Task: estimate the r2SCAN+rVV10 result for BaMgSbF (space group P4/nmm).
Answer: average electron effective mass 0.39 m0

Q: What does r2SCAN+rVV10 give for Tl2HgPdCl6 (space group C2/m)?
A: The average electron effective mass is 1.70 m0.